r²SCAN with HSE06's shift predicts that a-SiC0.724 (ρ = 2.658 g/cm³) (remark: a learned potential made the glass; this method failed a lab check: refractive index) has an index of refraction (n) for 633 nm light of 3.286.

r²SCAN with HSE06's shift gives amorphous indium aluminum hafnium oxide (In0.74Al0.13Hf0.13O1.565) (remark: a learned potential made the glass) an index of refraction (n) for 633 nm light of 2.043.

r²SCAN with HSE06's shift gives a-B-N-C (35 at.% N and 14 at.% C, balance B, ρ = 2.341 g/cm³) (remark: a learned potential made the glass; this method failed a lab check: refractive index) an index of refraction (n) for 633 nm light of 2.378.

r²SCAN with HSE06's shift gives a-Si-N-H-O (34 at.% N, 14 at.% H and 8 at.% O, balance Si, ρ = 2.745 g/cm³) (remark: a learned potential made the glass; this method failed a lab check: refractive index) an index of refraction (n) for 633 nm light of 2.470.

r²SCAN with HSE06's shift predicts that a-ITZO (Zn:In:Sn = 75:17:8) (remark: a learned potential made the glass) has an index of refraction (n) for 633 nm light of 2.124.

r²SCAN with HSE06's shift predicts that a-ITZO (In:Zn:Sn = 45:30:25) (remark: a learned potential made the glass) has an index of refraction (n) for 633 nm light of 2.107.

r²SCAN with HSE06's shift predicts that a-SiN0.136 (ρ = 2.376 g/cm³) (remark: a learned potential made the glass; this method failed a lab check: refractive index) has an index of refraction (n) for 633 nm light of 3.990.

r²SCAN with HSE06's shift gives amorphous Si51Mg23Al21Ti5 oxide (remark: a learned potential made the glass) an index of refraction (n) for 633 nm light of 1.593.

r²SCAN with HSE06's shift predicts that a-ITZO (In:Zn:Sn = 69:23:8) (remark: a learned potential made the glass) has an index of refraction (n) for 633 nm light of 2.143.

r²SCAN with HSE06's shift predicts that amorphous zinc silicon gallium oxide (Zn0.5Si0.28Ga0.22O1.39) (remark: a learned potential made the glass) has an index of refraction (n) for 633 nm light of 1.774.

r²SCAN with HSE06's shift predicts that a-ITO (Sn:In = 64:36) (remark: a learned potential made the glass) has an index of refraction (n) for 633 nm light of 2.093.

r²SCAN with HSE06's shift gives a-IGTO (In:Sn:Ga = 39:38:23) (remark: a learned potential made the glass) an index of refraction (n) for 633 nm light of 2.063.

r²SCAN with HSE06's shift predicts that a-ITZO (Sn:In:Zn = 45:42:13) (remark: a learned potential made the glass) has an index of refraction (n) for 633 nm light of 2.115.

r²SCAN with HSE06's shift gives a-IGTO (In:Ga:Sn = 48:38:14) (remark: a learned potential made the glass) an index of refraction (n) for 633 nm light of 2.047.

r²SCAN with HSE06's shift predicts that a-Si0.25B0.75:H (20 at.% H, ρ = 2.270 g/cm³) (remark: a learned potential made the glass; this method failed a lab check: refractive index) has an index of refraction (n) for 633 nm light of 3.442.

r²SCAN with HSE06's shift predicts that a-ITO (In:Sn = 93:7) (remark: a learned potential made the glass) has an index of refraction (n) for 633 nm light of 2.160.

r²SCAN with HSE06's shift predicts that amorphous C38Si38H24 at 2.109 g/cm³ (remark: a learned potential made the glass; this method failed a lab check: refractive index) has an index of refraction (n) for 633 nm light of 2.429.

r²SCAN with HSE06's shift gives amorphous gallium zinc oxide (Ga0.57Zn0.43O1.285) (remark: a learned potential made the glass) an index of refraction (n) for 633 nm light of 1.929.

r²SCAN with HSE06's shift gives amorphous Si76H24 at 2.041 g/cm³ (remark: a learned potential made the glass; this method failed a lab check: refractive index) an index of refraction (n) for 633 nm light of 3.742.

r²SCAN with HSE06's shift predicts that a-IGZO (Zn:In:Ga = 63:24:13) (remark: a learned potential made the glass) has an index of refraction (n) for 633 nm light of 2.090.

r²SCAN with HSE06's shift gives amorphous indium silicon zinc oxide (In0.5Si0.3Zn0.2O1.55) (remark: a learned potential made the glass) an index of refraction (n) for 633 nm light of 1.886.

r²SCAN with HSE06's shift predicts that a-Si0.638N0.362:H (31 at.% H, ρ = 2.262 g/cm³) (remark: a learned potential made the glass; this method failed a lab check: refractive index) has an index of refraction (n) for 633 nm light of 2.684.

r²SCAN with HSE06's shift predicts that a-ITZO (In:Sn:Zn = 48:26:26) (remark: a learned potential made the glass) has an index of refraction (n) for 633 nm light of 2.115.

r²SCAN with HSE06's shift predicts that a-In-Si-O (cation ratio In:Si = 82:18) (remark: a learned potential made the glass) has an index of refraction (n) for 633 nm light of 2.001.

r²SCAN with HSE06's shift gives amorphous indium tin aluminum oxide (In0.67Sn0.18Al0.15O1.59) (remark: a learned potential made the glass) an index of refraction (n) for 633 nm light of 2.048.

r²SCAN with HSE06's shift gives amorphous indium zinc tin zirconium oxide (In0.42Zn0.25Sn0.2Zr0.13O1.54) (remark: a learned potential made the glass) an index of refraction (n) for 633 nm light of 2.078.

r²SCAN with HSE06's shift gives a-IGZO (Zn:Ga:In = 57:27:16) (remark: a learned potential made the glass) an index of refraction (n) for 633 nm light of 2.037.

r²SCAN with HSE06's shift gives amorphous germanium zinc gallium oxide (Ge0.5Zn0.4Ga0.1O1.55) (remark: a learned potential made the glass) an index of refraction (n) for 633 nm light of 1.861.

r²SCAN with HSE06's shift gives a-IZO (In:Zn = 69:31) (remark: a learned potential made the glass) an index of refraction (n) for 633 nm light of 2.160.

r²SCAN with HSE06's shift predicts that a-SiC0.825N0.675 (ρ = 2.444 g/cm³) (remark: a learned potential made the glass; this method failed a lab check: refractive index) has an index of refraction (n) for 633 nm light of 2.408.

r²SCAN with HSE06's shift predicts that amorphous In81Zn12Al7 oxide (remark: a learned potential made the glass) has an index of refraction (n) for 633 nm light of 2.126.

r²SCAN with HSE06's shift predicts that a-ITZO (In:Zn:Sn = 45:32:23) (remark: a learned potential made the glass) has an index of refraction (n) for 633 nm light of 2.103.